Computed values

| Compound | Symmetry | System | Functional | Mean atomic volume [A^3/atom] |
|---|---|---|---|---|
| orthorhombic Fe₇Ni | Pmmm | under biaxial strain of -1.5% in the (001) plane | EAM (force field) | 11.2 |
| Pt2Co5Ni3 | P3m1 | at 5 GPa | BEEF-vdW | 12.0 |